First-principles data

HfZrN2 (#187), ordering with P-6m2 symmetry, 50% of pairs unlike; DFT (r2SCAN) (remark: doubtful: it includes the strain energy of another functional's geometry); ΔE relative to the P-6m2 ordered structure (25% unlike pairs): -1.788 meV per atom